AsCu6S8Sb (Pm); PBE; formation energy: -0.21 eV/atom
CaLa2TiO6 (calcium lanthanum titanium oxide) (P21/c); r2SCAN (remark: doubtful: it includes the strain energy of another functional's geometry); formation energy: -3.63 eV/atom
AlTaO4 (aluminium tantalate) (P2/c); r2SCAN (remark: doubtful: it includes the strain energy of another functional's geometry); formation energy: -3.18 eV/atom
Co7Ge2Si2 (P3m1); AM05 (remark: doubtful: it includes the strain energy of another functional's geometry); formation energy: -0.29 eV/atom
Eu3Zn3Sb4 (europium zinc antimonide) (I-43d); PBE+U; formation energy: -0.64 eV/atom
Ba3FeTa2O9 (barium iron tantalum oxide) (C2/m); PBE+U; formation energy: -3.24 eV/atom
CoIr2NiAl4 intermetallic (I4mm); optB88-vdW (remark: doubtful: it includes the strain energy of another functional's geometry); formation energy: -0.78 eV/atom
C2Ge2HfSi3 (Pm); LAK (remark: doubtful: it includes the strain energy of another functional's geometry); formation energy: 0.14 eV/atom
Al3As2P (I-4m2); SCAN; formation energy: -0.65 eV/atom
Y2PN (P4/mmm); MACE-MPA-0 (machine-learned potential); formation energy: -1.33 eV/atom
Li2ReMoO6 (lithium rhenium molybdenum oxide) (R-3); rSCAN (remark: doubtful: it includes the strain energy of another functional's geometry); formation energy: -2.04 eV/atom
CGeSi2 (R3m); optB86b-vdW; formation energy: 0.36 eV/atom
ordered TiSi0.5Ge0.5 (Immm); AM05; formation energy: -0.59 eV/atom
TaNiSi (F-43m); PET-OMat-S (machine-learned potential); formation energy: -0.33 eV/atom
ordered GeS0.5Se0.5 (P4/mmm); PBE (remark: doubtful: it includes the strain energy of another functional's geometry); formation energy: -0.20 eV/atom
CdHg3S2Te2 (Cmm2); r2SCAN (remark: doubtful); formation energy: -0.28 eV/atom
IrCoNi2Si8 (iridium cobalt nickel silicide) (P2/m); PBEsol (remark: doubtful: it includes the strain energy of another functional's geometry); formation energy: -0.51 eV/atom
CuBiBr4 (copper bismuth bromide) (Cmmm); SevenNet-l3i5 (machine-learned potential) (remark: doubtful: it relaxed to a cell whose proportions differ from the given one's by over 8%); formation energy: -0.63 eV/atom
AsCdClPb (P3m1); rev-vdW-DF2; formation energy: -0.22 eV/atom
willemite-II silicon nitride; PBE (remark: doubtful: it includes the strain energy of another functional's geometry); formation energy: -1.00 eV/atom; vs measured: Si3N4 (β, P63): formation enthalpy = -827.8 kJ/mol
Pt2NiCuAl4 intermetallic (Amm2); PBE; formation energy: -0.70 eV/atom
CsMoO3 (cesium molybdenum oxide) (Pm-3m); PBE (remark: doubtful: it includes the strain energy of another functional's geometry); formation energy: -1.70 eV/atom
As2GaPSb2 (Imm2); PET-OMat-S (machine-learned potential); formation energy: 0.15 eV/atom
InAlP2 (P3m1); PBE; formation energy: -0.40 eV/atom